Formula	Space group	Method	Formation energy per atom [eV atom⁻¹]
ScGa6Al2	P21/c	r²SCAN	-0.13
Sr2Al3Si	R-3m	r²SCAN	-0.29